Calculated properties

formula, space group, case, functional, remark, result
alpha-aluminium oxide, -, "Ag incorporated on the Al sublattice (Ag_Al), most stable geometry for each charge state", DD-r²SCAN, not checked against measurements, "relaxation volume (charge -2, Fermi level at the valence band top) 14.9 Å³; relaxation volume (charge -2, Fermi level at the conduction band bottom) -1.2 Å³; slope of the formation energy with tensile biaxial strain in the (001) plane (charge -2, Fermi level at the valence band top) -649 meV/%; slope of the formation energy with tensile strain under uniaxial stress along [100] (charge -2, Fermi level at the valence band top) -229 meV/%"
rutile SnO2, P42/mnm, "Al on Sn's site next to a vacancy of O, in its lowest form at each charge", HSE06, not checked against measurements, "relaxation volume (charge +1, Fermi level at the valence band top) -6.3 Å³; relaxation volume (charge +1, Fermi level at the conduction band bottom) 2.5 Å³; slope of the formation energy with tensile biaxial strain in the (001) plane (charge +1, Fermi level at the valence band top) 100 meV/%; slope of the formation energy with tensile strain under uniaxial stress along [100] (charge +1, Fermi level at the valence band top) 21 meV/%"
quartz (silicon dioxide), "P3₂21, No. 154", "Na interstitial (Naᵢ), minimum-energy geometry along the jump path", r²SCAN, not checked against measurements, "relaxation volume (charge +1, Fermi level at the valence band top) 14.2 Å³; relaxation volume (charge +1, Fermi level at the conduction band bottom) 29.1 Å³"
Ta, Im-3m, "Ni on Ta's site next to a vacancy of Ta, in the lowest form on its migration path", RPBE, the same calculation in PBEsol missed its lab check, relaxation volume -15.7 Å³
beta-gallia, -, "Ti–C complex (Ti_Ga–C_O), most stable geometry for each charge state", HSE06, not checked against measurements, "relaxation volume (charge +1, Fermi level at the valence band top) 5.6 Å³; relaxation volume (charge +1, Fermi level at the conduction band bottom) 13.0 Å³; slope of the formation energy with tensile biaxial strain in the (001) plane (charge +1, Fermi level at the valence band top) -228 meV/%; slope of the formation energy with tensile strain under uniaxial stress along [100] (charge +1, Fermi level at the valence band top) -103 meV/%"
Ag, Fm-3m, Mo on Ag's site, r²SCAN, -, relaxation volume (216-site supercell) 2.1 Å³; distance from the defect atom to the nearest Ag atom 2.91 Å; Bader charge of the Mo defect atom 0.64 e; local magnetic moment of the Mo defect atom along the cell's 2.96 μB
3C-carborundum, "F4̄3m, No. 216", "Ta incorporated on the Si sublattice (Ta_Si), most stable geometry for each charge state", HSE06, not checked against measurements, "relaxation volume (charge +1, Fermi level at the valence band top) 7.4 Å³; relaxation volume (charge +1, Fermi level at the conduction band bottom) 6.9 Å³; slope of the formation energy with tensile biaxial strain in the (001) plane (charge +1, Fermi level at the valence band top) -141 meV/%; slope of the formation energy with tensile strain under uniaxial stress along [110] (charge +1, Fermi level at the valence band top) -75 meV/%"
CuAu-I ordered InGaAs2, P-4m2, "Si on In's site next to a vacancy of Ga, an ordered alloy, in its lowest form at each charge", DD-r²SCAN, not checked against measurements, "relaxation volume (charge 0) -25.7 Å³; slope of the formation energy with tensile biaxial strain in the (001) plane (charge 0) 63 meV/%; slope of the formation energy with tensile strain under uniaxial stress along [100] of the tetragonal cell (charge 0, minimum over orientations) 24 meV/%; slope of the formation energy with tensile strain under uniaxial stress along [100] of the tetragonal cell (charge 0, maximum over orientations) 37 meV/%"
elemental silicon, -, "Y interstitial (Yᵢ), most stable geometry for each charge state", DD-r²SCAN, -, "relaxation volume (charge +3, Fermi level at the valence band top) 28.2 Å³; relaxation volume (charge +3, Fermi level at the conduction band bottom) 20.0 Å³; slope of the formation energy with tensile biaxial strain in the (001) plane (charge +3, Fermi level at the valence band top) -220 meV/%; slope of the formation energy with tensile strain under uniaxial stress along [110] (charge +3, Fermi level at the valence band top) -103 meV/%"
hcp Co, P63/mmc, Mo on Co's site, GGA-PBEsol, the same calculation in RPBE missed its lab check, relaxation volume 3.0 Å³; slope of the formation energy with tensile biaxial strain in the (001) plane -86 meV/%; slope of the formation energy with tensile strain under uniaxial stress along [100] -25 meV/%
aluminium nitride, -, "vacancy–Li complex (V_N–Li_Al), most stable geometry for each charge state", r²SCAN, not checked against measurements, "relaxation volume (charge -1, Fermi level at the valence band top) 0.6 Å³; relaxation volume (charge -1, Fermi level at the conduction band bottom) -6.1 Å³; slope of the formation energy with tensile biaxial strain in the (001) plane (charge -1, Fermi level at the valence band top) -142 meV/%; slope of the formation energy with tensile strain under uniaxial stress along [100] (charge -1, Fermi level at the valence band top, minimum over orientations) -59 meV/%; slope of the formation energy with tensile strain under uniaxial stress along [100] (charge -1, Fermi level at the valence band top, maximum over orientations) -34 meV/%"
TiAl3, I4/mmm, "Cl trapped at a vacancy of Al, the lowest of the inequivalent Al sites, Cl next to 4 Ti and 8 Al", r²SCAN, "rough, from a coarse k-mesh", relaxation volume 1.4 Å³
zinc-blende boron nitride, -, "Zr interstitial (Zrᵢ), minimum-energy geometry along the jump path", HSE06, not checked against measurements, "relaxation volume (charge +2, Fermi level at the valence band top) 26.8 Å³; relaxation volume (charge +2, Fermi level at the conduction band bottom) 27.8 Å³"
C-type yttrium(III) oxide, -, "O vacancy (V_O), most stable geometry for each charge state", r²SCAN, not checked against measurements, "relaxation volume (charge +2, Fermi level at the valence band top) 3.3 Å³; relaxation volume (charge +2, Fermi level at the conduction band bottom) 12.0 Å³; slope of the formation energy with tensile biaxial strain in the (001) plane (charge +2, Fermi level at the valence band top, minimum over orientations) -36 meV/%; slope of the formation energy with tensile biaxial strain in the (001) plane (charge +2, Fermi level at the valence band top, maximum over orientations) -25 meV/%; slope of the formation energy with tensile strain under uniaxial stress along [110] (charge +2, Fermi level at the valence band top, minimum over orientations) -36 meV/%; slope of the formation energy with tensile strain under uniaxial stress along [110] (charge +2, Fermi level at the valence band top, maximum over orientations) 12 meV/%"
C, Fd-3m, "vacancy of C next to interstitial H, in its lowest form at each charge", HSEsol, -, "relaxation volume (charge 0) 2.3 Å³; slope of the formation energy with tensile biaxial strain in the (001) plane (charge 0, minimum over orientations) -167 meV/%; slope of the formation energy with tensile biaxial strain in the (001) plane (charge 0, maximum over orientations) -95 meV/%; slope of the formation energy with tensile strain under uniaxial stress along [110] (charge 0, minimum over orientations) -96 meV/%; slope of the formation energy with tensile strain under uniaxial stress along [110] (charge 0, maximum over orientations) -14 meV/%"
rock-salt titanium monocarbide, "Fm3̄m, No. 225", B incorporated on the C sublattice (B_C), r²SCAN, not checked against measurements, relaxation volume 2.3 Å³; slope of the formation energy with tensile biaxial strain in the (001) plane -58 meV/%; slope of the formation energy with tensile strain under uniaxial stress along [100] -23 meV/%
α-moly disilicide, -, S incorporated on the Mo sublattice (S_Mo), GGA-PBEsol, not checked against measurements, relaxation volume 6.5 Å³; slope of the formation energy with tensile biaxial strain in the (001) plane -110 meV/%; slope of the formation energy with tensile strain under uniaxial stress along [100] -41 meV/%
platinum, -, "Zr–vacancy pair (V_Pt–Zr_Pt), minimum-energy geometry along the jump path", GGA-PBEsol, a rival form or path lies close; this method missed its lab check, relaxation volume -2.7 Å³
bixbyite indium sesquioxide, -, "Be incorporated on the In sublattice (Be_In), most stable geometry for each charge state", r²SCAN, not checked against measurements, "relaxation volume (charge -1, Fermi level at the valence band top) -6.4 Å³; relaxation volume (charge -1, Fermi level at the conduction band bottom) -11.8 Å³; slope of the formation energy with tensile biaxial strain in the (001) plane (charge -1, Fermi level at the valence band top, minimum over orientations) 41 meV/%; slope of the formation energy with tensile biaxial strain in the (001) plane (charge -1, Fermi level at the valence band top, maximum over orientations) 98 meV/%; slope of the formation energy with tensile strain under uniaxial stress along [110] (charge -1, Fermi level at the valence band top, minimum over orientations) -22 meV/%; slope of the formation energy with tensile strain under uniaxial stress along [110] (charge -1, Fermi level at the valence band top, maximum over orientations) 88 meV/%"
ferroelectric orthorhombic hafnium dioxide, -, "P interstitial (Pᵢ), minimum-energy geometry along the jump path", HSE06, a rival form or path lies close; not checked against measurements, "relaxation volume (charge -1, Fermi level at the valence band top) 21.8 Å³; relaxation volume (charge -1, Fermi level at the conduction band bottom) 20.4 Å³"
zinc-blende Si₀.₅Ge₀.₅, "F4̄3m, No. 216", "P–P complex (P_Si–P_Ge), chemically ordered alloy, most stable configuration at every charge state", DD-r²SCAN, not checked against measurements, "relaxation volume (charge +1, Fermi level at the valence band top) -2.7 Å³; relaxation volume (charge +1, Fermi level at the conduction band bottom) -5.4 Å³; slope of the formation energy with tensile biaxial strain in the (001) plane (charge +1, Fermi level at the valence band top) 19 meV/%; slope of the formation energy with tensile strain under uniaxial stress along [110] (charge +1, Fermi level at the valence band top, minimum over orientations) -29 meV/%; slope of the formation energy with tensile strain under uniaxial stress along [110] (charge +1, Fermi level at the valence band top, maximum over orientations) 47 meV/%"
B2 RuAl, Pm-3m, W on Ru's site, r²SCAN, not checked against measurements, relaxation volume 4.5 Å³; slope of the formation energy with tensile biaxial strain in the (001) plane -66 meV/%; slope of the formation energy with tensile strain under uniaxial stress along [100] -23 meV/%
ordered Hf₀.₅Zr₀.₅O₂, "Pc, No. 7", "Zn incorporated on the Hf sublattice (Zn_Hf), chemically ordered alloy, most stable configuration at every charge state", HSE06, not checked against measurements, "relaxation volume (charge -2, Fermi level at the valence band top) 3.2 Å³; relaxation volume (charge -2, Fermi level at the conduction band bottom) -0.3 Å³; slope of the formation energy with tensile biaxial strain in the (001) plane (charge -2, Fermi level at the valence band top) -32 meV/%; slope of the formation energy with tensile strain under uniaxial stress along [100] (charge -2, Fermi level at the valence band top) 26 meV/%"
ditantalum carbide, "P3̄m1, No. 164", "V_Ta migration, matrix self-diffusion", r²SCAN, -, relaxation volume (in the lowest state) -2.5 Å³; relaxation volume (at the transition state) -2.9 Å³